Simulation summary

compound; case; theory; most positive spin population of an individual chlorine atom from Hirshfeld analysis; Hirshfeld spin population on the C5H5N ligand
gaseous NbCl5(py)⁺; doublet, cation of: pentachloro(pyridine)niobium; ωB97X-D3(BJ); 0.50; 0.00